DFT results

r2SCAN+rVV10 gives the ligand transfer F* + SnCl4 → Cl* + SnFCl3, which hands Cl to a top Si atom (originally bonded to 3 O and 1 F) on α-cristobalite SiO2(101) with 4.9 × 10¹⁴ F atoms per cm² (1.63 nm² cell) a chlorine-silicon distance in the transition-state geometry, for the bond that forms of 2.23 Å, a tin-fluorine distance in the transition-state geometry, for the bond that forms of 2.12 Å, an interatomic Sn-Cl distance in the activated complex (bond cleaved by the reaction) of 2.55 Å, an interatomic F-Si distance in the activated complex (bond cleaved by the reaction) of 1.90 Å and a lower bound on the imaginary-mode wavenumber of the transition state of 41 cm-1.